Calculated properties

Pt7Cu (space group Fm-3m, cubic) by AM05 → N(E) within ~0.4 eV of E_F 1.177 states/eV per atom
Cd3PbS4 (space group Pm-3m, cubic) by rev-vdW-DF2 → N(E) within ~0.4 eV of E_F 0.130 states/eV per atom, highest zone-center phonon frequency of the computed cell 224.0 cm⁻¹, excess enthalpy over a mechanical mixture of Fm-3m PbS and Fm-3m CdS 49.48 meV/atom